DFT results

Within HSE06 hybrid DFT, the Na–C complex (Na_i–C_Si) in α-quartz SiO2 (P3221) (charge 0, spin 1/2, about C1 symmetry, nucleus: Na with 6 O at 2.10 to 2.77 Å, part of the defect, 2.91 Å from the atom with the most spin) is found to have a ²³Na quadrupolar coupling constant CQ of -6.61 MHz, a η_EFG of 0.51, a N↑ − N↓ in the atom's Voronoi cell of 0.005 electrons and a s-projected spin magnetization within the atom's PAW sphere of 0.001 electrons.
The Na–Na complex (Na_Mg–Na_Mg) in MgO (Fm-3m) (charge -1, spin 1/2, about C2v symmetry, nucleus: Na with 6 O at 2.21 to 2.30 Å, part of the defect, 2.3 Å from the atom with the most spin, mean of 2 alike) was studied in HSE06 hybrid DFT (remark: HSE06, which gave the structure, may spread the hole too far), where its ²³Na quadrupolar coupling constant CQ equals 3.43 MHz, its η_EFG equals 0.02, its N↑ − N↓ in the atom's Voronoi cell equals 0.003 electrons, its s-projected spin magnetization within the atom's PAW sphere equals -0.001 electrons and its net p-electron spin within the atom's projector augmented-wave sphere equals 0.001 electrons.
Na on Zn's site next to a vacancy of O in wurtzite ZnO (P63mc) (charge 0, spin 1/2, about Cs symmetry, nucleus: Na with 3 O at 2.16 to 2.18 Å, part of the defect, 3.27 Å from the atom with the most spin) was studied in HSE06 hybrid DFT (remark: this charge is never the stable one), where its ²³Na quadrupolar coupling constant CQ equals 5.36 MHz, its η_EFG equals 0.17, its N↑ − N↓ in the atom's Voronoi cell equals 0.094 electrons, its s-projected spin magnetization within the atom's PAW sphere equals 0.006 electrons and its net p-electron spin within the atom's projector augmented-wave sphere equals 0.006 electrons.